Simulation summary

HSE06@PBE run on InGaPAs in P3m1, no. 156, [0001] axis strained uniaxially by -1% finished: computed electronic band gap = 0.86 eV
GGA-PBE run on TeSe in P1, no. 1, P1 atomic arrangement with 67% mixed pairs (remark: doubtful: it includes the strain energy of another functional's geometry) finished: energy difference ΔE with respect to the C2 arrangement having 100% dissimilar-atom pairs = 6.048 meV atom⁻¹
optB88-vdW run on SnGe₃S₄ in Pm, no. 6 finished: V/N = 23.2 Å³/atom
MACE-MPA-0 (machine-learned potential) run on KSb2 in Fd-3m finished: GH = 12.22 GPa, Hill-averaged Young's modulus = 32.87 GPa, single-crystal elastic constant C11 = 49.78 GPa, single-crystal elastic constant C12 = 28.17 GPa, single-crystal elastic constant C44 = 13.26 GPa, ν_VRH = 0.345
GGA-PBE run on ScCd3Ag4 in Im-3m, on the lattice of Mg3ScAg4 finished: average nearest-neighbor distance = 2.920 angstrom, ⟨d⟩ from the Cd site to its 8 NNs = 2.920 angstrom
GGA-PBE run on AgSb₂Au in Cmmm, no. 65, 3 GPa finished: DOS within ~0.2 eV of EF = 0.393 states/eV per atom, Fermi velocity averaged over the Fermi surface = 11.97 10⁵ m/s
GGA-PBE run on MoSTe in R3m, no. 160 finished: CBM effective mass = 0.56 mₑ
PBE+D3(BJ) run on HgInSSe in P6̄m2, no. 187 finished: DOS within ~0.2 eV of EF = 0.266 states/eV per atom, Fermi velocity averaged over the Fermi surface = 7.551 10⁵ m/s
r²SCAN run on WMoSe₆ in P4/mmm, no. 123 (remark: doubtful) finished: DOS within ~0.2 eV of EF = 0.655 states/eV per atom
PBE+U run on CaMg4Y in F-43m finished: DOS within ~0.2 eV of EF = 0.713 states/eV per atom
LDA run on zincblende SnC finished: V/N = 15.8 Å³/atom
MS2 run on BaSr2Ru3O9 in Cmmm, -4.5% biaxial strain in the (100) plane (remark: doubtful: the cell isn't fully relaxed) finished: magnetization M = 0.33 μ_B/atom
GGA-PBE run on Ge₄SSe₃ in P1̄, no. 2 (remark: doubtful: the k-points may have missed a band edge, or a crossing of bands) finished: hole eff. mass (directional harmonic avg.) = 2.143 mₑ
GGA-PBEsol run on AuCuSn₂ in P3̄m1, no. 164, [0001] axis strained uniaxially by -3.6% finished: ⟨ε⊥⟩ = 1.051 %
r²SCAN run on B1 YTe (remark: without LO-TO splitting) finished: maximum zone-center phonon frequency (no LO-TO splitting) = 169 cm⁻¹
PBE0@PBE run on Rb3TaNb2O9 in Cm, on the lattice of K3TaNb2O9 finished: computed electronic band gap = 4.49 eV